Computed values

- Na2AuCoO4 [Cm], +1.5% biaxial strain in the (100) plane, other dimensions held: OFR2 calculated electronic band gap 1.16 eV
- Rb2Cs2HgP2 [R-3m]: HSE06 calculated electronic band gap 1.43 eV
- bismuth niobate [Cmc21], ε_biax = -1% in the (001) plane: r2SCAN energy relative to the unstrained structure 2.190 meV atom⁻¹, direction-averaged in-plane stress σ_ip (positive for tension) -2.569 GPa
- Sn5Pb3O12 [P1]: r2SCAN frequency of the highest optical mode at Γ in the computed cell 624.1 cm⁻¹, ΔE_mix vs. P21/c Pb2O3 and P21/c Sn2O3 63.17 meV atom⁻¹
- MgPd2Sb (magnesium palladium antimonide) [Immm]: GAM cell volume per atom 17.6 Å³ per atom
- LaSc3S4 (lanthanum scandium sulfide) [Pm-3m], ε_biax = +0.75% in the (001) plane: MACE-MPA-0 (machine-learned potential) (remark: without LO-TO splitting) highest phonon wavenumber at q = 0 (without LO–TO splitting) 346 cm⁻¹
- Sb2AsS2 [C2/m]: r2SCAN+SOC (remark: doubtful: it includes the strain energy of another functional's geometry) formation energy per atom -0.21 eV atom⁻¹
- Hf-Mn-V-Pt compound Hf2MnVPt4 [Cmmm], cell parameters taken from Mo2MnVPt4: r2SCAN density of states N(E) averaged over approximately E_F ± 0.2 eV 0.525 states/eV per atom, spin polarization ratio near the Fermi energy -17.25 %, maximum atom-resolved spin moment 3.693 μ_B
- Zn2PbSiN4 [Pm]: PET-OMAD-S (machine-learned potential) cell volume per atom 12.5 Å³ per atom
- Pb3HgSTe3 [R3m]: LDA lowest ω_opt(Γ) (< 0 if imaginary) 40.01 cm⁻¹
- Mg-Rh-Cu-In compound Mg3Rh2CuIn3 [P-62m]: PBEsol bulk elastic modulus 98 GPa
- Ta-Ti-Au compound TaTiAu8 [Cmmm]: HSE06 cell volume per atom 17.4 Å³ per atom
- ZnAlAsS [R3m], +3% biaxial strain in the (10-10) plane, other dimensions held: r2SCAN lowest ω_opt(Γ) (< 0 if imaginary) 77.34 cm⁻¹, mean high-frequency relative permittivity 6.872, mean long-wavelength refractive index 2.622
- ZrOsIrAl [F-43m]: r2SCAN reciprocal of the direction-averaged inverse hole effective mass 0.155 m_0
- CaPtWO6 (calcium platinum tungsten oxide) [P312]: PET-OMat-S (machine-learned potential) bulk elastic modulus 97 GPa
- In2Ga2AlAs2Sb3 [Cm]: HSE06 formation energy per atom -0.30 eV atom⁻¹